First-principles data

Sn₂Mg₂BaO₇ in I4/mmm
functional: r²SCAN with spin–orbit coupling
spin splitting of the valence band: 0.00 meV
VB spin-splitting coefficient α: 0.00 eV Å
conduction-band spin splitting: 0.00 meV
coefficient α of the linear-in-k spin splitting in the conduction band: 0.00 eV Å

CuTi₂N in Cmcm
functional: r²SCAN
width of the photon-energy range with hyperbolic dispersion: 0.00 eV
average interband contribution to Im(ε) in the 800–2500 nm range: 39

BiAgBaS₃ in P2₁/m
functional: r²SCAN+rVV10
calculated smallest direct gap including spin–orbit coupling (SOC): 0.92 eV

Ba2Au3In4Sn in P-4m2
functional: r²SCAN
density of states at the Fermi level: 0.49 per eV per atom

Ca2LaNi6Zn9 in P6/mmm
functional: r²SCAN
imaginary part of the interband dielectric function at 3 eV: 12
imaginary part of the interband dielectric function at 5 eV: 5.5

Mn₃NiZn₂O₈ in C2/m
functional: r²SCAN+U
mh* along b: 1.5 m0
hole effective mass mh* at 15° from the (100) normal: 1.8 m0
hole eff. mass (15° from c): 3.4 m0

PtRh₂ in Immm
functional: r²SCAN
shortest Rh–Rh distance: 2.70 angstrom
shortest Rh–Pt bond length: 2.71 angstrom

ScSBr in Pmmn
functional: HSE
calculated electronic band gap: 3.08 eV